First-principles data

monoclinic NbTa3O10 [Cm] (P = 4 GPa) was studied in TM (remark: doubtful), where its electron effective mass equals 0.64 m_0.

tetragonal RbIF [I4/mmm] was studied in DFT (PBEsol), where its electron effective mass equals 0.72 m_0.

tetragonal PdNi11Hf2Ca2 [I4/mmm] was studied in DFT (r2SCAN), where its near-Fermi-level density of states (DOS, window half-width ≈ 0.4 eV) equals 0.676 states/eV per atom, its spin polarization near EF equals -50.35 % and its highest spin magnetic moment among all atomic sites equals 0.414 μB.

Within WC, monoclinic B4N2PAs [Cm] (remark: doubtful: it includes the strain energy of another functional's geometry) is found to have an E_form of -0.24 eV/atom.